First-principles data

We ran optB88-vdW on copper at the zinc position (Cu_Zn) in CdHgS₃Zn [P3m1, #156] (under +2% of biaxial strain in the (0001) plane (on the ordered crystal's own axes), 1 in 4) and found that its substitutional energy is 1.82 eV.

We ran DFT-PBEsol on Al₂GaP₃ [Imm2, #44] and found that its cell volume per atom is 20.3 Å3/atom.

When arsenic at the selenium position (As_Se) in a sheet of SSeSn (14.3% As) is calculated with DFT-HSE06, the calculated highest occupied to lowest unoccupied eigenvalue gap is 0.000 eV.

We ran DFT-PBEsol on a film with its surfaces parallel to the (100) planes of O₂Zr (about 9 Å thick, with Hf for the outermost Zr) and found that its calculated energy band gap is 3.23 eV.

We ran RPBE on NaLiTa2O6 [R3] (remark: doubtful: it relaxed to a cell whose proportions differ from the given one's by over 8%) and found that its cell volume per atom is 13.6 Å3/atom.

In the lab, AlF3 (R-3c) shows a band gap of 11.0 eV (approximate value). When alpha-AlF3 [R-3c] is calculated with DFT-PBE, the calculated direct band gap is 7.787 eV.

We ran DFT-PBEsol on Hf₄N₃ (100) [I4/mmm, #139] (6.7 Å film) and found that its mean nearest-neighbor separation is 2.184 Å, its distance between the top and bottom atomic planes of the slab is 4.767 Å and its separation of the closest pair of atoms is 2.117 Å.

In the lab, InSb (F-43m) shows an ionisation energy of 4.8 eV (photoemission threshold). We ran DFT (LDA) on wurtzite InSb (112̄0) (9.4 Å film) and found that its E_vac − E_VBM is 4.94 eV.

We ran DFT-r2SCAN on tantalum at the tungsten position (Ta_W) in tetragonal BW (12.5% Ta) and found that its density of states within about 0.4 eV of the Fermi energy is 0.298 states/eV per atom.

When an isolated sheet of ordered Mo₀.₇₅W₀.₂₅SSe is calculated with PET-OMat-S+D3(BJ) (machine-learned potential) (remark: doubtful: the cell and its end members may not have kept one structure), the E_mix (reference: WSSe and MoSSe sheets of the same type) is 0.060 meV per atom.

When gold at the platinum position (Au_Pt) (site 2 of 3) in PdPt₃Si₄ [Pm, #6] (1 in 12) is calculated with DFT-PBEsol, the density of states within about 0.4 eV of the Fermi energy is 0.267 states/eV per atom.

Experimentally, bulk ZnTe (F-43m) has a band gap of 2.26 eV (bulk). We ran HSE06@PBE on the (110) surface of ZnTe [F-43m] (8.7 Å film) and found that its calculated energy band gap is 2.50 eV.